r2SCAN+rVV10 predicts that the IrOsSbTeSeS (001) surface [P21, monoclinic] has a γ_surf of 1.14 J m-2.
r2SCAN+rVV10 predicts that the (023) surface of LaI2Br [Cmcm] has a γ_surf of 0.12 J m-2.
r2SCAN+rVV10 gives the Na3Pd4Sc3Te14 (0001) surface [R3m, rhombohedral] a γ_surf of 0.17 J m-2.
r²SCAN gives the Na8Ta9N18 (2-1-14) surface [P-31m, trigonal] a γ_surf of 0.76 J m-2.